crystal	symmetry	case	method	ionization energy [eV]
GeSiO4	Cmmm	(010) surface, 6.1 Å film	HSE	9.22